| compound | symmetry | functional | result |
|---|---|---|---|
| ScCuAl | P-62m | r2SCAN | volumetric mass density 4.54 g/cm^3; energy relative to the most stable decomposition products -32 meV per atom; cohesive energy (E_coh) 4.33 eV/atom; total DOS at the Fermi energy 0.49 per eV per atom |
| orthorhombic MgCdF4 | Cmc21 | r2SCAN | formation enthalpy -3.09 eV/atom |
| rhombohedral Sr3Zn2In4P6 | R-3m | r2SCAN | largest principal effective mass of holes 0.697 m_e; energy separation between the highest and second-highest valence bands at the VBM k-point 0.52 eV; heavier-carrier mean m* 0.26 m_e |
| orthorhombic Pb(HCO2)2 (lead(II) formate) | Imm2 | HSE06, on the structure from r²SCAN | high-frequency dielectric constant (HSE06) 3.09 |
| cubic MgIn2Se4 (magnesium indium selenide) | Fd-3m | r²SCAN+rVV10 | formation enthalpy -0.91 eV/atom |
| monoclinic AuSiSb | Cc | r²SCAN+D4 | net magnetic moment μ 0.00 Bohr magnetons per atom |
| tetragonal Zr2Ge2SbTe | P4mm | r2SCAN | volumetric mass density 7.43 g/cm^3; energy relative to the most stable decomposition products 20 meV per atom; cohesive energy (E_coh) 4.74 eV/atom; total DOS at the Fermi energy 0.28 per eV per atom |
| rhombohedral Mg2Pd5Ga3 | R-3m | PBEsol | volumetric mass density 8.95 g/cm^3; total DOS at the Fermi energy 0.39 per eV per atom |
| rhombohedral Ba2NH (barium nitride hydride) | R-3m | r²SCAN+rVV10 | bulk modulus 37 GPa |
| trigonal Lu5BCF | P-3m1 | r2SCAN | V/N 19.4 Å³ per atom |
| KSn2 | P-3m1 | r2SCAN | V/N 36.7 Å³ per atom |
| rhombohedral Ni2TiTe2 | R-3m | r²SCAN+rVV10 | net magnetic moment μ 0.00 Bohr magnetons per atom |